Computed values

Q: What does RPBE//rev-vdW-DF2 give for the reaction Zr(C2H4)Cl3* → ZrCl3* + C2H4* on Al-terminated D0₂₃-ZrAl3(110) (remark: this method puts whole depositions too far uphill)?
A: The reaction energy with each species adsorbed separately is 0.35 eV.

Task: estimate the r2SCAN+rVV10//rev-vdW-DF2 result for the decomposition of surface-bound SiH2Cl2 to surface-bound SiH2Cl and Cl on Si-terminated Mo3Si(110) bearing an Cl precoverage of 8.9 per nm² (lateral cell area: 1.35 nm²) (remark: not checked against measurements; it may split as it lands; the layer rearranges into a higher form than its reference, and a lower one may exist).
Answer: reaction energy with each species adsorbed separately 2.07 eV

Task: estimate the RPBE//rev-vdW-DF2 result for the splitting of surface-bound SiI3CH3 into surface-bound SiI2CH3 and one iodine adatom on the molybdenum/silicon-terminated (110) face of tetragonal MoSi2 (remark: not checked against measurements).
Answer: reaction energy with each species adsorbed separately -0.74 eV

Q: What does r2SCAN+rVV10//rev-vdW-DF2 give for the bond-breaking step that turns adsorbed HfH(NH2)F into adsorbed HfH(NH2) plus fluorine adatom on Hf/N-terminated HfN(100) (remark: this method puts whole depositions too far uphill)?
A: The reaction energy with each species adsorbed separately is 0.31 eV.

Q: What does rev-vdW-DF2 give for the bond-breaking step that turns adsorbed CH3C into adsorbed CH2C plus hydrogen adatom on Si/Ti-terminated Ti5Si3(0001) (remark: not checked against measurements; the program warned about an electronic state; an adsorbed atom has sunk below the surface)?
A: The reaction energy with each species adsorbed separately is -0.97 eV.

Task: estimate the RPBE//r2SCAN+rVV10 result for the reaction Ga(C2H5)2* → GaC2H5* + H* + C2H4(g) (β-hydride elimination; the group's β H atom goes to a surface Al atom that is three or more bonds from its site) at two bonded surface atoms (Al-H and As-Ga(C2H5)2) on otherwise unpassivated AlAs(110) surface (lateral cell area of 1.36 nm²) (remark: not checked against measurements).
Answer: E_rxn to fully separated products 0.63 eV, surface reaction energy excluding product desorption 0.65 eV and E_des (product) -0.01 eV

Q: What does rev-vdW-DF2//r2SCAN+rVV10 give for the reaction SnCl2(g) → SnCl2* (addition to dangling bonds; the Sn atom bridges the two sites) at neighbouring atoms of two dimers in one row (bare Ge and bare Ge) on clean Ge(001)-(2×1) (lateral cell area of 2.56 nm²) (remark: not checked against measurements; other bonds change too)?
A: The energy of the product relative to the separated reactants is -1.75 eV.

Task: estimate the rev-vdW-DF2 on r2SCAN+rVV10 geometries result for the reaction Si-O + CH3OH → Si-OCH3 + H-O of one molecule with one Si-O bond in Si32C16O48H32 model of organosilicate glass (SiCOH) in which one bridge in four is CH2 (averaged over 3 representative bonds) (remark: the same calculation in r2SCAN+rVV10 missed its lab check on reaction energies; the glass is a bond-switching model).
Answer: energy of the product minus that of the free molecule plus the empty glass 1.05 eV

Task: estimate the PBE0-D3(BJ) on r2SCAN+rVV10 geometries result for the reaction Si-H + CH3OH → Si-OCH3 + H2 of one molecule with one Si-H bond in silicon (amorphous, hydrogenated, 10 at.% H, cell formula H12Si108) (at a single 1.5 Å bond chosen to give a low transition state, with the attacked Si bonded to H at 1.50, Si at 2.32, Si at 2.36 and Si at 2.37 Å and the departing H bonded to 1 Si) (remark: the same calculation in r2SCAN+rVV10 missed its lab check on reaction energies; a learned potential made the glass; some cells of the glass have a lower form).
Answer: net reaction energy (zero at infinitely separated molecule and glass, byproduct evolved as free gas, exothermic negative) -0.63 eV

Task: estimate the rev-vdW-DF2 result for the bond-breaking step HCOOH* → COOH* + hydrogen adatom on ruthenium (0001) with a preadsorbed C2H5 density of 4.9 nm⁻² (lateral cell area: 1.02 nm²) (remark: not checked against measurements; the layer has a lower arrangement that the search missed; the search may have missed a lower arrangement of the layer).
Answer: reaction energy with each species adsorbed separately -0.75 eV

Q: What does rev-vdW-DF2 give for the cleavage of SiH2Cl2* into SiHCl2* and H* on the (100) face of Co/Si-terminated CoSi predosed with 1.3 iPr-amd per square nanometre (1.56 nm² cell, iPr-amd: N,N'-diisopropylacetamidinate) (remark: not checked against measurements; it may split as it lands)?
A: The reaction energy with each species adsorbed separately is -0.23 eV.

Task: estimate the rev-vdW-DF2 result for the reaction CC(O)CC(CF2)O* → CCCC(CF2)O* + O* on Al/Cu-terminated η2-CuAl(001) (axes b < c < a) (remark: not checked against measurements).
Answer: reaction energy with each species adsorbed separately -0.75 eV

Task: estimate the r2SCAN+rVV10 result for the reaction Ti(NMe2)3* → Ti(NMe2)2* + NMe2* (further dissociation; following Ti(NMe2)4 → Ti(NMe2)3* + NMe2*; the grafted Ti is bonded to three Al of the surface) on unpassivated Al(111) surface (lateral cell area of 1.10 nm²) (remark: not checked against measurements; a structure isn't fully relaxed).
Answer: E_rxn 0.81 eV

Task: estimate the r2SCAN+rVV10 result for the reaction H* + H* → H2(g) (recombinative desorption) at two neighbouring top atoms (Ga-H and Ga-H) on H-covered GaN(0001), with one Sc atom in the nearest like top site that isn't bonded to the site (H on three top atoms in four, 1.05 nm² cell) (remark: not checked against measurements; the initial surface has a lower form).
Answer: E_rxn to fully separated products 1.32 eV and surface reaction energy excluding product desorption 2.12 eV

Q: What does RPBE//rev-vdW-DF2 give for the surface reaction Al(CH3)2_ads → Al(CH3)_ads + CH3_ads on NiAl(100), Al termination (remark: this method puts whole depositions too far uphill)?
A: The reaction energy with each species adsorbed separately is -0.97 eV.

Q: What does r2SCAN+rVV10 give for the reaction Ge-S + HCl → Ge-Cl + H-S of one molecule with one Ge-S bond in amorphous GeS2 (mean over 3 typical bonds) (remark: this method missed its lab check on reaction energies; a learned potential made the glass)?
A: The energy of the product minus that of the free molecule plus the empty glass is 0.02 eV.

Q: What does r2SCAN+rVV10//rev-vdW-DF2 give for *AlH(CH3)2 decomposition to *AlH(CH3) + *CH3 over the Al-terminated (110) facet of Al3Ti already covered by 10.0 Cl adatoms per nm² (lateral cell area: 1.4 nm²) (remark: this method puts whole depositions too far uphill; the surface itself rearranges; an adsorbed state may be short-lived; the layer rearranges into a lower form than its reference; the layer has a lower arrangement that the search missed; may include a further rebuilding of the surface)?
A: The reaction energy with each species adsorbed separately is 1.14 eV.

Q: What does r2SCAN+rVV10//rev-vdW-DF2 give for the dissociation of adsorbed SiF2CH3 to adsorbed CH3 and SiF2 on Si-terminated HfSi(210) (lattice constants b < c < a) (remark: not checked against measurements)?
A: The reaction energy with each species adsorbed separately is 0.81 eV.

Q: What does optB88-vdW//rev-vdW-DF2 give for the reaction Ta(NH2)(Cp)* → TaCp(NH)* + H* on N-terminated ε-TaN(10-11) (remark: this method puts whole depositions too far uphill)?
A: The reaction energy with each species adsorbed separately is -1.10 eV.

Task: estimate the PBE0-D3(BJ) on r2SCAN+rVV10 geometries result for the reaction Te-O + HF → Te-F + H-O of one molecule with one Te-O bond in TeO2 glass (attack on Te bonded to 4 O, cleaving one typical 1.99 Å bond to O that bridges 2 Te at 126°) (remark: the same calculation in r2SCAN+rVV10 missed its lab check on reaction energies; a learned potential made the glass; other bonds change too; the molecule splits at another bond first; the attacked bond doesn't fully break).
Answer: energy of the product minus that of the free molecule plus the empty glass 0.49 eV

Task: estimate the rev-vdW-DF2//r2SCAN+rVV10 result for the etch step *MoF5 + *F → MoF6(g) (the Mo is an adatom, and takes F from the terrace) on Mo(110) with its terrace covered by 8.0 F per nm² (A = 1.12 nm² per surface cell) (remark: not checked against measurements; the product is barely a minimum).
Answer: reaction energy excluding product desorption 1.14 eV and reaction energy of the product desorption step 2.68 eV

Task: estimate the RPBE//rev-vdW-DF2 result for CCCHCHO* dissociation to CHCHCC* + O* at the (100) surface of iridium (remark: not checked against measurements).
Answer: reaction energy with each species adsorbed separately -0.21 eV

Q: What does PBE0-D3(BJ) on r2SCAN+rVV10 geometries give for the reaction Si-O + H2 → Si-H + H-O of one molecule with one Si-O bond in La2Si2O7 glass (one scissile bond (1.63 Å, chosen for a low TS), attacked Si center bound to 4 O, leaving-group O to 1 Si and 2 La at 99° and 124° to the scissile bond) (remark: the same calculation in r2SCAN+rVV10 missed its lab check on reaction energies; a learned potential made the glass; other bonds change too; the search is unsure in glasses with a metal; includes a lasting rearrangement of the glass)?
A: The energy of the product minus that of the free molecule plus the empty glass is 0.56 eV.

Q: What does RPBE//rev-vdW-DF2 give for Al(CH3)F2* dissociation to Al(CH3)F* + F* at the (111) surface of platinum (remark: this method puts whole depositions too far uphill; a bond is so stretched that an adsorbate may be little more than its pieces)?
A: The reaction energy with each species adsorbed separately is 1.51 eV.

Task: estimate the r2SCAN+rVV10 result for the reaction Ga-O + HBr → Ga-Br + H-O of one molecule with one Ga-O bond in InGaZnO4 glass (single site chosen for a low-energy product: bond length 1.91 Å, Ga under attack bound to 5 O, departing O bound to 3 Ga with angles of 125° and 131° to that bond) (remark: this method missed its lab check on reaction energies; a learned potential made the glass; other bonds change too; the search is unsure in glasses with a metal; the molecule falls apart with no barrier; includes a lasting rearrangement of the glass).
Answer: energy of the product minus that of the free molecule plus the empty glass -0.99 eV

Task: estimate the RPBE//r2SCAN+rVV10 result for the etch step *AlF + *N + HF(g) + HF(g) → *AlF-F + *N-H + HF(g) (HF splitting its H-F bond over AlF and N, with a second HF as the proton's relay) on AlN(0001) at 0.75 monolayer F coverage (per outermost Al atom) (1.00 nm² cell, site where one nitrogen atom initially has bonds of 1.91, 1.93, 1.94 and 1.95 Å to aluminum) (remark: not checked against measurements; other bonds change too; the polar slab has an unscreened field).
Answer: E(separated products) − E(separated reactants) -0.64 eV

Task: estimate the rev-vdW-DF2//r2SCAN+rVV10 result for the reaction O-AlCl2* + N2H4 → O-AlCl(NHNH2)* + HCl (co-reactant's ligand exchange; following O-H* + AlCl3 → O-AlCl2* + HCl; the grafted Al is bonded to one O and one OH of the surface) on hydroxylated α-cristobalite SiO2(101) (single silanols, 4.9 OH/nm²) (lateral cell size 1.63 nm²) (remark: not checked against measurements).
Answer: E(separated products) − E(separated reactants) 0.55 eV and ΔE_rxn (separated reactants → separated products, best site found) 0.47 eV

Task: estimate the r2SCAN on r2SCAN+rVV10 geometries result for the reaction Zn-O + H2 → Zn-H + H-O of one molecule with one Zn-O bond in Zn2SiO4 glass (lowest located in a site search for this bond type) (remark: the same calculation in r2SCAN+rVV10 missed its lab check on reaction energies; a learned potential made the glass; the search is unsure in glasses with a metal; reducing the cations instead may be far more favourable).
Answer: energy of the product minus that of the free molecule plus the empty glass -0.53 eV

Q: What does ωB97M-V//r2SCAN+rVV10 give for the ligand transfer F* + AlH(CH3)2 → H* + AlF(CH3)2, which hands H to a top In atom (originally bonded to 3 O and 3 F) on fluorinated bixbyite In2O3(111), with 3.4 F per nm² (1.78 nm² cell) (remark: not checked against measurements)?
A: The E_rxn, isolated reactants to isolated products is -0.26 eV, the ΔE from separated reactants to adsorbed products, prior to desorption is -1.71 eV and the reaction energy of the product desorption step is 1.45 eV.

Task: estimate the r2SCAN+rVV10 result for the ligand transfer F* + Si(CH3)4 → CH3* + SiF(CH3)3, which hands CH3 to the added Ga atom (originally bonded to 6 F) on GaF3(01-12) with one added GaF3 unit (2.01 nm² cell) (remark: not checked against measurements; a surface atom is also pulled from its site).
Answer: ΔE from separated reactants to adsorbed products, prior to desorption -2.12 eV

Q: What does optB88-vdW//rev-vdW-DF2 give for the reaction Ni(tmeda)Cl2* + Al(CH3)3* → Ni(tmeda)Cl* + Al(CH3)3Cl* on Al-terminated Ni2Al3(10-11) (tmeda: tetramethylethylenediamine) (remark: this method puts whole depositions too far uphill)?
A: The reaction energy with each species adsorbed separately is -0.34 eV.

Task: estimate the r2SCAN on r2SCAN+rVV10 geometries result for the reaction Si-O + NH3 → Si-NH2 + H-O of one molecule with one Si-O bond in non-crystalline SiOₓ of composition x = 1.5 (Si44O66 cell) (attack at the Si of one SiO4 unit, 1.63 Å bond picked for low final-state energy, leaving O shared by 2 Si with a bridging angle of 153°) (remark: the same calculation in r2SCAN+rVV10 missed its lab check on reaction energies; the glass is a bond-switching model).
Answer: energy of the product minus that of the free molecule plus the empty glass 0.21 eV